DFT results

| Compound | Symmetry | Functional | Volume [Å³/atom] |
|---|---|---|---|
| Mg2TiGeO6 | C2/m, No. 12 | WC | 9.6 |